{"compound": "Sr4PS2Cl", "space_group": "Cmmm", "method": "HSE", "computed E_g [eV]": 2.20}
{"compound": "MgTaS3", "space_group": "Cmcm", "method": "GGA-PBE", "computed E_g [eV]": 0.00}
{"compound": "W3TeSe2S3", "space_group": "Cmc21", "method": "HSE", "computed E_g [eV]": 1.46}
{"compound": "SrB2O3F2", "space_group": "P63cm", "method": "HSE", "computed E_g [eV]": 8.82}
{"compound": "rhombohedral perovskite AlBiO3", "method": "r2SCAN+rVV10", "computed E_g [eV]": 3.37}
{"compound": "VCuN2", "space_group": "I-42d", "method": "HSE", "computed E_g [eV]": 0.44}
{"compound": "Li5Mg3MoO8F", "space_group": "P31m", "method": "HSE", "computed E_g [eV]": 3.87}
{"compound": "Sb2Po2Te", "space_group": "R-3m", "method": "HSE", "computed E_g [eV]": 0.00}